ordered Sn0.5Ge0.25Si0.25 in P3m1, neutral Si-site vacancy (next to 1 Ge and 3 Sn), 32-atom supercell, elemental reference states | DFT-PBEsol | formation energy 0.90 eV
ordered Hf0.5Zr0.5S2 in C2/m | DFT (LDA) | theoretical band gap 0.60 eV
PdSeO3 in P21/m, sheet, 1 layer | HSE06@PBE | electron affinity 3.75 eV
NaSnP in P63mc, Al substitutional on Sn, sublattice concentration 1/8 | r2SCAN+rVV10 | substitution energy 0.26 eV
TaMoN2 in P3, neutral Ta-site vacancy (3-fold site), cell size N_atoms = 36 | DFT-r2SCAN | density of states within about 0.4 eV of the Fermi level 0.400 states/eV per atom
GaAlO3 in R-3, Sn substitutional on Ga, sublattice concentration 1/8 | DFT-PBEsol | lattice constant a 4.937 Å | lattice constant c 13.37 Å | mean distance from the doped site to its 6 nearest neighbours 2.172 Å | change in volume per atom 2.935 %
ordered W0.5Mo0.5N in Pmm2 | DFT-PBE | lattice constant a 2.872 Å | lattice constant b 2.881 Å | lattice constant c 4.980 Å
aluminum antimonide in P3m1, S substitutional on Sb, 1-in-18 doping, with +2.25% equibiaxial strain parallel to (0001) | DFT (LDA) | lattice constant a 4.418 Å | lattice constant c 6.927 Å | mean distance from the doped site to its 4 nearest neighbours 2.520 Å | change in volume per atom -1.583 %
Sr2SnRuO6 in I4/m | DFT-PBE (remark: not the ground state) | net magnetic moment 0.20 μB/atom
trigonal tellurium | DFT (LDA) | lattice constant a 4.280 Å | lattice constant c 5.943 Å | density 6.742 g/cm³ | mean distance to the nearest neighbour 2.911 Å | shortest distance between two atoms 2.911 Å; vs expt.: a = 4.457, c = 5.927 Å (A8 (Se type), hexagonal, 298 K), density = 6.25 g/cm³ (metallic, 293 K)
MoReS4 in Cm, nanosheet, 3 ML | DFT (LDA) | density of states within about 0.2 eV of the Fermi level 0.423 states/eV per atom
GeS, neutral Ge vacancy in a sheet, 32-atom cell, Ge-rich | DFT-PBE | formation energy 1.66 eV
ordered TaAs0.75P0.25 in C2 | DFT-PBE | formation energy -0.63 eV/atom
chalcopyrite CuTlSe2(1 1 0), 8.3 Å thick layer | WC | ionization energy 5.08 eV
NaCl-type tin monoselenide(1 1 0), 19.2 Å thick layer | DFT-PBEsol | mean distance to the nearest neighbour 2.865 Å | distance between the film's outermost nuclei 16.61 Å | shortest distance between two atoms 2.804 Å
GeSi5 in P-3m1, Bi substitutional on Ge, sublattice concentration 1/6 | DFT-PBEsol (remark: doubtful: it includes the strain energy of another functional's geometry) | substitution energy 1.66 eV
1T-titanium diselenide, nanosheet, 1 ML | optB88-vdW | work function 5.48 eV
niobium diboride, (11-20) slab, roughly 9 Å in thickness, outermost Nb sites occupied by W | DFT-PBE | density of states within about 0.2 eV of the Fermi level 0.391 states/eV per atom
BaPbS2(11-20) in R-3m, 8.7 Å thick layer | rVV10 (remark: doubtful: it includes the strain energy of another functional's geometry) | surface energy 0.61 J/m2
rock-salt yttrium antimonide in Fm-3m | DFT-PBE | density of states within about 0.4 eV of the Fermi level 0.153 states/eV per atom
2H-tantalum diselenide, neutral Ta-site vacancy, cell size N_atoms = 24 | r2SCAN+D3(BJ) (remark: doubtful) | density of states within about 0.4 eV of the Fermi level 0.524 states/eV per atom
In3PAsSb(0 1 0) in Cm, 8.7 Å thick layer | PET-MAD-S 1.6 (machine-learned potential) | surface energy 0.54 J/m2
KBiO3 in R-3 | DFT-r2SCAN | theoretical band gap 1.47 eV; vs expt.: KBiO3 (phase not stated): band gap = 2.04 eV
TiSn2SSe5 in Cm, nanosheet, 1 ML | PBE+D3(BJ) | formation energy -0.49 eV/atom